[r2SCAN+rVV10] C12H10Cl2NNaO5 (space group P-1, #2): mean Bader basin volume V_Bader of Na = 8.8 Å^3, mean Bader basin volume V_Bader of C = 9.1 Å^3, mean Bader basin volume V_Bader of O = 17.4 Å^3, mean Bader basin volume V_Bader of N = 13.3 Å^3, mean Bader basin volume V_Bader of H = 4.6 Å^3, mean Bader basin volume V_Bader of Cl = 28.2 Å^3
[r²SCAN] Ni5CoSe8 (space group F-43m, #216): mean Bader basin volume V_Bader of Ni = 11.3 Å^3, mean Bader basin volume V_Bader of Co = 13.7 Å^3, mean Bader basin volume V_Bader of Se = 22.5 Å^3
[r²SCAN] Sr2RhZrO6 (space group P-1, #2): mean Bader basin volume V_Bader of Sr = 16.1 Å^3, mean Bader basin volume V_Bader of Rh = 10.5 Å^3, mean Bader basin volume V_Bader of Zr = 9.7 Å^3, mean Bader basin volume V_Bader of O = 12.8 Å^3
[r²SCAN] Ba3Mg2Au4Ga2 (space group P-3m1, #164): mean Bader basin volume V_Bader of Ba = 28.3 Å^3, mean Bader basin volume V_Bader of Mg = 9.2 Å^3, mean Bader basin volume V_Bader of Au = 39.8 Å^3, mean Bader basin volume V_Bader of Ga = 23.8 Å^3
[r2SCAN+rVV10] Rb2BeBr4 (space group P21/m): mean Bader basin volume V_Bader of Rb = 28.4 Å^3, mean Bader basin volume V_Bader of Be = 2.1 Å^3, mean Bader basin volume V_Bader of Br = 40.9 Å^3
[r2SCAN+U] NaTlPuF6 (space group P-31c, #163): mean Bader basin volume V_Bader of Na = 8.3 Å^3, mean Bader basin volume V_Bader of Tl = 32.8 Å^3, mean Bader basin volume V_Bader of Pu = 16.7 Å^3, mean Bader basin volume V_Bader of F = 18.6 Å^3
[r2SCAN+rVV10] Ba4AsPO (space group Cmcm, #63): mean Bader basin volume V_Bader of Ba = 28.5 Å^3, mean Bader basin volume V_Bader of As = 48.0 Å^3, mean Bader basin volume V_Bader of P = 46.0 Å^3, mean Bader basin volume V_Bader of O = 15.5 Å^3
[r²SCAN] Ag3Ga11 (space group Cm, #8): mean Bader basin volume V_Bader of Ag = 20.3 Å^3, mean Bader basin volume V_Bader of Ga = 18.7 Å^3